According to rev-vdW-DF2, *CHNH → *CH + *NH on the Si-terminated (110) facet of Mo5Si3 (remark: not checked against measurements) has a reaction energy (each species adsorbed separately) of -0.83 eV.
According to rev-vdW-DF2, the reaction SiHCH2CHCH2* → SiCH2CHCH2* + H* on Si-terminated MnP-type RhSi(011) (axes b < a < c) (remark: not checked against measurements) has a reaction energy (each species adsorbed separately) of 0.09 eV.
According to rev-vdW-DF2, the reaction Mo(Cp)* → Mo* + (Cp)* on Si-terminated Mo3Si(110) (remark: this method puts whole depositions too far uphill) has a reaction energy (each species adsorbed separately) of 2.14 eV.
At the RPBE//rev-vdW-DF2 level, CH3CH(CH3)OH(ads) → CH3CH(CH3)O(ads) + H(ads) on the W(110) surface (remark: not checked against measurements) shows a reaction energy (each species adsorbed separately) of -1.19 eV.
According to optB88-vdW//r2SCAN+rVV10, the reaction [CH3S]* + Hf(NMe2)4 → NMe2* + [CH3S]Hf(NMe2)3 (Hf(NMe2)4 = tetrakis(dimethylamido)hafnium) at a full inhibitor layer of methanethiol (bound by MeSH → CH3S* + ½ H2; 6.1 per nm²) on clean Cu(111) surface (1.48 nm² cell) (remark: not checked against measurements) has a reaction energy (from the separated reactants to the adsorbed products) of 1.13 eV.
At the RPBE//rev-vdW-DF2 level, the reaction ScCp2Cl* → ScCpCl* + (Cp)* on Al/Sc-terminated Al3Sc(111) (remark: this method puts whole depositions too far uphill) shows a reaction energy (each species adsorbed separately) of -0.57 eV.
According to r2SCAN+rVV10//rev-vdW-DF2, CCHCHCHO(ads) → CCHCHCO(ads) + H(ads) on the Ru(10-11) surface (remark: not checked against measurements) has a reaction energy (each species adsorbed separately) of -0.54 eV.
At the RPBE//rev-vdW-DF2 level, the reaction SiCl2OC(CH3)(CHC(CH3)(O))* → SiClOC(CH3)(CHC(CH3)(O))* + Cl* on Si-terminated IrSi(011) (axes b < a < c) (remark: not checked against measurements) shows a reaction energy (each species adsorbed separately) of -1.02 eV.
At the rev-vdW-DF2 level, the reaction CCCHCHCC* → CCHCHCC* + C* on Mo(110) (remark: not checked against measurements) shows a reaction energy (each species adsorbed separately) of -0.12 eV.
At the RPBE//rev-vdW-DF2 level, the reaction SiH2I* → SiHI* + H* on Si-terminated TaSi2(10-12) (remark: not checked against measurements) shows a reaction energy (each species adsorbed separately) of -0.30 eV.
At the RPBE//rev-vdW-DF2 level, the reaction HN(CH3)2* → N(CH3)2* + H* on Hf/N-terminated HfN(100) (remark: not checked against measurements; the program warned about an electronic state) shows a reaction energy (each species adsorbed separately) of -0.68 eV.
According to r2SCAN+rVV10//rev-vdW-DF2, CH3CHC(O)CHCHC* + O* → CH2CHC(O)CHCHC* + OH* on Rh(211) (remark: not checked against measurements; the slab's lower magnetic state isn't used) has a reaction energy (each species adsorbed separately) of -0.61 eV.
At the rev-vdW-DF2 level, IrH_ad → Ir_ad + H_ad on IrAl (110) (Al/Ir termination) (remark: this method puts whole depositions too far uphill) shows a reaction energy (each species adsorbed separately) of -0.10 eV.
At the r2SCAN+rVV10 level, the reaction [C2F3O2]* + Hf(NMe2)4 → NMe2* + [C2F3O2]Hf(NMe2)3 (Hf(NMe2)4 = tetrakis(dimethylamido)hafnium) at a full inhibitor layer of CF3COOH (bound by CF3COOH + OH* → C2O2F3* + H2O; 3.4 per nm²) on amorphous SiO2 with 4.1 OH per nm² (1.45 nm² cell) (remark: not checked against measurements; one patch of a glass that a learned potential made; the by-product is still bonded; the slab has a lower form) shows a reaction energy (from the separated reactants to an intermediate that still holds the by-product) of -1.24 eV.
According to rev-vdW-DF2, cleavage of fluorine from surface-bound SiF2I2, with SiFI2 and F both staying adsorbed, on C54-TiSi2(111) terminated by silicon (remark: not checked against measurements) has a reaction energy (each species adsorbed separately) of -0.59 eV.
According to r2SCAN+rVV10//rev-vdW-DF2, CHCHCH* dissociation to CHCHC* + H* on the TiN(100) surface exposing both N and Ti (remark: not checked against measurements) has a reaction energy (each species adsorbed separately) of 0.70 eV.
At the r2SCAN+rVV10//rev-vdW-DF2 level, surface decomposition of WOI2* to WOI* + I* on the Si termination of tetragonal-phase WSi2(112) (remark: this method puts whole depositions too far uphill; the surface itself rearranges) shows a reaction energy (each species adsorbed separately) of -0.73 eV.
According to r2SCAN+rVV10//rev-vdW-DF2, CH3N(CH2)NH2* dissociation to CH3NCH2* + NH2* on β-Mo2N(001) (Mo/N termination) (remark: not checked against measurements) has a reaction energy (each species adsorbed separately) of -2.03 eV.
According to r2SCAN+rVV10//rev-vdW-DF2, surface decomposition of Al(CH3)3I* to Al(CH3)3* + I* on the Al termination of Al3Ta(110) (remark: this method puts whole depositions too far uphill) has a reaction energy (each species adsorbed separately) of -0.67 eV.
At the r2SCAN+rVV10 level, the etch step *Co + *Cl → CoCl(g) (the Co is an adatom, and takes Cl from the terrace) on Co(0001) with 1.2 Cl per nm² on its terrace (0.84 nm² cell) (remark: not checked against measurements) shows a reaction energy (to the adsorbed products, before desorption) of 0.16 eV.
According to optB88-vdW//r2SCAN+rVV10, the reaction [C2H5O]* + Mo(NtBu)2(NMe2)2 → NMe2* + [C2H5O]Mo(NtBu)2(NMe2) (Mo(NtBu)2(NMe2)2 = bis(tert-butylimido)bis(dimethylamido)molybdenum) at a full inhibitor layer of ethanol (bound by EtOH + OH* → C2H5O* + H2O; 5.4 per nm²) on a-Al2O3 slab with 7.2 surface OH per nm² (1.11 nm² cell) (remark: not checked against measurements; in the adsorbed product the ligand only bridges to the surface; one patch of a glass that a learned potential made; the slab has a lower form) has a reaction energy (from the separated reactants to the adsorbed products) of 0.33 eV.
At the r2SCAN+rVV10//rev-vdW-DF2 level, scission of surface-bound Co(CO)3 into surface-bound Co(CO)2 and CO on the Co/Si termination of CoSi2(110) (remark: this method puts whole depositions too far uphill) shows a reaction energy (each species adsorbed separately) of -0.30 eV.
According to ωB97M-V//r2SCAN+rVV10, the reaction Ru(dmbd)(CO)3 → Ru(dmbd)(CO)2* + CO (Ru(dmbd)(CO)3 = tricarbonyl(2,3-dimethylbutadiene)ruthenium) on a-HfO2 slab with 6.7 surface OH per nm² (1.19 nm² cell) (remark: not checked against measurements; one patch of a glass that a learned potential made; other bonds change too) has a reaction energy (from the separated reactants to the adsorbed products) of -0.02 eV, a reaction energy (from the separated reactants to the separated products) of 0.15 eV and a desorption energy of the gaseous product of 0.17 eV.
According to r2SCAN+rVV10, the reaction O-H* + O-Zr(C5H5)(NMe2)2* → (O)2Zr(C5H5)(NMe2)* + HNMe2 (later ligand exchange; following O-H* + ZrCp(NMe2)3 → O-Zr(C5H5)(NMe2)2* + HNMe2; the grafted Zr is bonded to two O of the surface) on hydroxylated monoclinic ZrO2(-111) with 4.5×10¹⁴ cm⁻² bridging OH groups (1.33 nm² cell) (remark: not checked against measurements; may be largely strain) has a reaction energy (to the separated products) of 0.66 eV, a reaction energy (to the adsorbed products, before desorption) of 0.16 eV and a desorption energy of the gaseous product of 0.51 eV.
According to rev-vdW-DF2, the reaction AlH(CH3)2* + TiF4* → AlH(CH3)2F* + TiF3* on Al-terminated Al3Ti(110) (remark: this method puts whole depositions too far uphill) has a reaction energy (each species adsorbed separately) of 0.51 eV.
At the r2SCAN+rVV10//rev-vdW-DF2 level, cyclo[CH(SiCl2)CHCHCHCH]* -> (Cp)* + SiCl2* on Si-terminated NiSi2(111) (remark: not checked against measurements) shows a reaction energy (each species adsorbed separately) of 0.90 eV.
At the rev-vdW-DF2 level, Ir(C2H4)2* → Ir(C2H4)* + C2H4* on Ir(211) (remark: this method puts whole depositions too far uphill) shows a reaction energy (each species adsorbed separately) of -0.76 eV.
At the HSE06-D3(BJ)//r2SCAN+rVV10 level, the reaction O-[C4H12NSi]* + HfCl4 → O-HfCl3* + [C4H12NSi]Cl* at a full inhibitor layer of bis(dimethylamino)dimethylsilane (bound by SiMe2(NMe2)2 + H* → SiC4H12N* + C2H7N; 2.0 per nm²), less one molecule per cell, on a-TiO2 slab with 4.1 surface OH per nm² (1.46 nm² cell) (remark: not checked against measurements; one patch of a glass that a learned potential made) shows a reaction energy (from the separated reactants to the adsorbed products) of -0.97 eV.
At the rev-vdW-DF2 level, the reaction CH3C(CH)(CH3)NH2* → CH3C(C)(CH3)NH2* + H* on Ni(111) (remark: not checked against measurements) shows a reaction energy (each species adsorbed separately) of -0.27 eV.
At the RPBE//rev-vdW-DF2 level, the reaction CH2CHCCH* → CHCHCCH* + H* on Al-terminated θ-CuAl2(001) (remark: not checked against measurements) shows a reaction energy (each species adsorbed separately) of 0.45 eV.
According to r2SCAN+rVV10//rev-vdW-DF2, the reaction AlCpCl2* → AlCpCl* + Cl* on Al/Ni-terminated NiAl(110) (remark: this method puts whole depositions too far uphill) has a reaction energy (each species adsorbed separately) of 0.12 eV.
According to optB88-vdW//rev-vdW-DF2, the reaction Ta(CH3O)3(NH2)* → Ta(CH3OH)(CH3O)2(NH)* on N-terminated ε-TaN(10-11) (remark: this method puts whole depositions too far uphill) has a reaction energy (each species adsorbed separately) of 0.78 eV.